Calculated properties

La2Zn3Al (Cm) / DFT (LDA) / average DOS within approximately ±0.2 eV of the Fermi level: 0.699 states/eV per atom
laitakarite (Bi4Se2S), P = 4.5 GPa / rVV10 / average DOS within approximately ±0.2 eV of the Fermi level: 0.112 states/eV per atom